hydroxylated α-cristobalite SiO<sub>2</sub>(101) with 4.9 single silanols per nm², reaction O-AlMe(OiPr)* + H → O-Al(OiPr)* + CH4 (ligand's removal by a hydrogen atom; following O-H* + AlMe2(OiPr) → O-AlMe(OiPr)* + CH4; the grafted Al is bonded to one O and one OH of the surface), 1.63 nm² cell; rev-vdW-DF2//r2SCAN+rVV10 (remark: not checked against measurements); E<sub>a</sub> (relative to the adsorbed state) 0.60 eV; apparent activation energy (TS relative to the separated reactants) 0.55 eV; ΔE‡_rev (adsorbed products) 1.79 eV; overall kinetic barrier for reaction and desorption (largest cumulative climb between any state and a later one) 0.60 eV
gas-phase reaction Ni(C2Me2)(CO)3 → Ni(C2Me2)(CO)2 + CO, C2Me2: 2-butyne; a collision-limit estimate on r2SCAN-D4//PBE0-D3(BJ) (remark: not checked against measurements); log₁₀ of the upper-bound high-pressure-limit rate coefficient in s⁻¹ at 200 °C 9.8; log₁₀ of the upper-bound high-pressure-limit rate coefficient in s⁻¹ at 300 °C 11.0; log₁₀ of the upper-bound high-pressure-limit rate coefficient in s⁻¹ at 400 °C 11.8
RhB (P63/mmc), r2SCAN structure; r2SCAN with spin–orbit coupling + Boltzmann transport with a constant mean free path (remark: the same calculation in r2SCAN missed its lab check; a component's sign depends on the scattering that is assumed); ordinary low-field Hall coefficient R<sub>H</sub> for B ∥ a at 295 K (negative for electrons) 1.44 ×10⁻¹⁰ m³/C; weak-field ordinary Hall constant at 295 K for a c-axis field (positive if hole-like) 0.566 ×10⁻¹⁰ m³/C; direction-averaged ordinary low-field Hall coefficient R<sub>H</sub> at 295 K (negative for electrons) 1.15 ×10⁻¹⁰ m³/C
(Y, P)-codoped t-Hf<sub>0.5</sub>Zr<sub>0.5</sub>O<sub>2</sub> (P42/nmc) with dopants on 9.38% and 9.38% of cation sites, respectively, stress-free, one quasi-random Hf13Zr13Y3P3O64 cell; r2SCAN+rVV10 (remark: the tetragonal cell is distorted, and is tetragonal only on average); CN_eff(P) 4.0; average bond length of P 1.564 angstrom; CN_eff(O) 2.8; average bond length of O 2.018 angstrom
gaseous BH3(CO)⁻, doublet, anion of: carbonyltrihydridoboron; ωB97X-D3(BJ); B Hirshfeld charge -0.20 e; minimum Hirshfeld charge on a single H atom -0.14 e; highest Hirshfeld charge on any H atom -0.13 e; Hirshfeld charge on the CO ligand -0.41 e; Hirshfeld spin on B 0.14; minimum H atomic spin population (Hirshfeld) 0.00
appearance of Cl⁺ from gaseous MoClBr under electron impact (co-products: MoBr + 2 e⁻); B2GP-PLYP-D3(BJ)//ωB97X-D3(BJ) (remark: not checked against measurements); minimum energy thermochemically required for the reaction at 0 K 16.80 eV
bare W(110), bis(tert-butylimido)bis(dimethylamido)molybdenum adsorbed on a full inhibitor layer of acetic acid (bound by AcOH → C2H3O2* + ½ H2; 7.4 per nm²), 1.48 nm² cell, gas at 10 Pa; transition-state theory on rev-vdW-DF2//r2SCAN+rVV10 (remark: not checked against measurements; with estimated vibrations); log10 of the equilibrium fractional coverage of the molecular (non-dissociated) precursor state at 250 °C, ignoring its reactions -11.2
thermal ALD of Mo on Mo(110) from MoCp(CO)2(NO), then H2O, doses: 10 Pa for 2 s then 100 Pa for 10 s, with 5 s purges; a mean-field microkinetic model on RPBE//rev-vdW-DF2 (worse than guessing on published processes) (remark: this model missed its lab check; the model has no sink for the precursor's carbon, so any that stays limits growth; saturation is unsure, as dense layers rebuild the surface; no growth of Mo, with solid C favoured; that may be false, as this functional puts deposition too far uphill); net Mo deposition per ALD cycle at 100 °C 0.00 atoms/nm²; net Mo deposition per ALD cycle at 200 °C 0.00 atoms/nm²; net Mo deposition per ALD cycle at 300 °C 0.00 atoms/nm²; net Mo deposition per ALD cycle at 400 °C 0.10 atoms/nm²
reaction (Cp)* → CHCHCHCHCH* on Rh(111) precovered with 3.0 I per nm², 1.01 nm² cell; r2SCAN+rVV10//rev-vdW-DF2 (remark: not checked against measurements; the slab's lower magnetic state isn't used); reaction energy E<sub>rxn</sub>, non-interacting separate adsorbates 0.44 eV
F interstitial in amorphous InGaZnO<sub>4</sub>, at a site where it rests at charge -1 as a fluoride ion, with F bonded to Zn at 1.98 Å, In at 2.23 Å, Zn at 2.36 Å, Zn at 2.39 Å, Fermi level at the conduction band minimum, against ½F2; DFT (r2SCAN) (remark: a learned potential made the glass; not checked against measurements; one site in one model; includes a lasting rearrangement of the glass); defect formation energy E^f[X^q] for q = -1 -3.34 eV
Ta<sub>3</sub>Be<sub>2</sub> (P4/mbm, tetragonal); RPBE (remark: not checked against measurements); (ħω_p,a)² 15.8 eV²; cc component of the squared intraband plasma frequency, (ħω_p,cc)² 29.9 eV²
the gas-phase reaction Al(tBu)3 + H2O → Al(tBu)2(OH) + isobutane; transition-state theory on ωB97M-V//PBE0-D3(BJ) (remark: not checked against measurements; the reactants first form a complex; the barrier from the reactants' complex may be much higher); base-10 logarithm of the per-molecule reaction rate in s⁻¹ at 200 °C and p(co-reactant) = 100 Pa 3.9; base-10 logarithm of the per-molecule reaction rate in s⁻¹ at 300 °C and p(co-reactant) = 100 Pa 3.6; base-10 logarithm of the per-molecule reaction rate in s⁻¹ at 400 °C and p(co-reactant) = 100 Pa 3.4